First-principles data

With DFT (r2SCAN), we obtain for Ru3GdKSi2As (P4/nmm) a formation energy from the elements of -0.77 eV per atom. With DFT (PBEsol), we obtain for Ga2Ge2O7 (C2/m) a formation energy from the elements of -1.75 eV per atom.